Calculated properties

When the titanium aluminum boride Ti3AlB in Pm-3m is calculated with DFT-PBE, the E_form is -0.40 eV atom⁻¹.